Calculated properties

formula  symmetry  case  measured  functional  remark  top zone-centre optical mode [cm-1]
ordered CdSe₀.₅Te₀.₅  #156  -  -  PBE+D3+U  without LO-TO splitting  175
rhombohedral LaAlO3  R-3c  +3% biaxial strain in the (0001) plane  -  LDA  without LO-TO splitting  717
spinel CdIn₂S₄  -  -  highest zone-centre phonon = 366 cm⁻¹ (spinel, 300 K, A1g, Raman)  PBEsol  without LO-TO splitting  351
AlSi₂TaO₈  #119  -  -  SevenNet-l3i5 (machine-learned potential)  without LO-TO splitting  1030